First-principles data

Calculations on the gas-phase reaction Sn(OMe)2 → Sn(OMe) + OMe with PBE0-D3(BJ) yield a r(Sn-O), leaving ligand, reactant geometry of 1.986 Å, a total Mayer-Wiberg bond order to the leaving ligand of 0.81, a relaxed bond force constant k_relaxed for the bond that dissociates of 283 N/m, a net charge on the dissociating ligand in the undissociated reactant from Bader analysis of -0.66 e and a non-ZPE-corrected dissociation energy to fragments in their unrelaxed geometries of 348 kJ/mol.
With PBE0-D3(BJ), we obtain for the gas-phase reaction SnH3(OEt) → SnH3 + OEt a r(Sn-O), leaving ligand, reactant geometry of 1.969 Å, a total Mayer-Wiberg bond order to the leaving ligand of 0.72, a relaxed bond force constant k_relaxed for the bond that dissociates of 317 N/m, a net charge on the dissociating ligand in the undissociated reactant from Bader analysis of -0.65 e and a non-ZPE-corrected dissociation energy to fragments in their unrelaxed geometries of 329 kJ/mol.
Calculations on the gas-phase reaction SnCl2(OH)2 → SnCl2(OH) + OH with PBE0-D3(BJ) yield a r(Sn-O), leaving ligand, reactant geometry of 1.933 Å, a total Mayer-Wiberg bond order to the leaving ligand of 0.77, a relaxed bond force constant k_relaxed for the bond that dissociates of 359 N/m, a net charge on the dissociating ligand in the undissociated reactant from Bader analysis of -0.59 e and a non-ZPE-corrected dissociation energy to fragments in their unrelaxed geometries of 361 kJ/mol.